formula	space group	case	theory	remark	ΔE_sub [eV]
trigonal ordered Sc₀.₂₅In₀.₂₅Al₀.₅N	P3m1, No. 156	O substituting for N (site 1 of 8), 1/32 substitution	HSE06	doubtful: it includes the strain energy of another functional's geometry	-1.88
tetragonal YCo₂SiP	I4mm, No. 107	Fe substituting for Co, 1/10 substitution	PBEsol	-	0.07
cubic MnFeSi₂	Fm3̄m, No. 225	Cu substituting for Mn, 1/8 substitution	HSE06	-	-1.65
tetragonal CaZn₃Al	I4mm, No. 107	Ni substituting for Zn (4-fold site), 1/15 substitution	PBEsol	-	-0.09
rhombohedral Y₂Ga₂Se	R3̄m, No. 166	I substituting for Se, 1/7 substitution	r2SCAN	-	2.06
cubic RuCoGaGe	F4̄3m, No. 216	Sn substituting for Ga, 1/8 substitution	PBEsol	doubtful	1.40
monoclinic In₃PAs₂	P2₁, No. 4	Sn substituting for In (site 2 of 3), 1/12 substitution	HSE06	doubtful: it includes the strain energy of another functional's geometry	1.32
orthorhombic AgCNS	Pnnm, No. 58	Ge substituting for N, 1/8 substitution	HSE06	-	3.27
monoclinic ordered GaTe₀.₂₅S₀.₇₅	Cm, No. 8	I substituting for S (site 1 of 3), 1/12 substitution	PET-OMat-S (machine-learned potential)	doubtful: it includes the strain energy of another functional's geometry	0.83
monoclinic Cd₃AsI₃	Pm, No. 6	Al substituting for Cd (site 3 of 3), 1/12 substitution	HSE06	doubtful: it includes the strain energy of another functional's geometry	1.00
trigonal ordered Hf₁.₅Ti₀.₅BiP	P3m1, No. 156	Ge substituting for Bi (next to 6 Hf), 1/8 substitution	rev-vdW-DF2	doubtful: it includes the strain energy of another functional's geometry	-0.34
monoclinic SrPSe₃	P2₁/c, No. 14	S substituting for Se (site 2 of 3), 1/24 substitution	r2SCAN	-	-0.28
orthorhombic Ca₂SnO₄	Pbam, No. 55	H substituting for O (5-fold site), 1/32 substitution	r2SCAN	-	5.69
orthorhombic Ba₂Pd₄Sn₃Bi	C222, No. 21	Ga substituting for Sn (5-fold site), 1/9 substitution	PBEsol	-	0.12
CuAu-ordered CuInS₂	-	Fe substituting for Cu, 1/8 substitution	HSE06	doubtful: it includes the strain energy of another functional's geometry	0.47
tetragonal Ca₂Mg₅As₃N₂	I4/mmm, No. 139	Si substituting for As (12-fold site), 1/12 substitution	r2SCAN	-	2.27